| Crystal | Case | Functional | Result |
|---|---|---|---|
| [Ni(C2H3O2)(OH)(H2O)4] species in an aqueous medium | octahedral, triplet, ligand bound by 1 carboxyl O; ligand, in any protonation state: acetate | ωB97M-V/SMD//B3LYP-D4 with no outer waters | WBI of the Ni–O bond to the ligand's carboxyl group 0.17; nickel–hydroxo Wiberg bond order (WBO) 0.28; WBI_min(Ni–OH2) 0.14; largest Wiberg index between nickel and any aqua ligand 0.15 |
| aqueous [Ni(C3H2O4)2(H2O)2]²⁻ | octahedral, triplet, ligand bound by 4 carboxyl O; ligand, in any protonation state: malonate | ωB97M-V/SMD//B3LYP-D4 with no outer waters | WBI of the Ni–O bond to the ligand's carboxyl group 0.19; Ni–O(H2O) WBI 0.13 |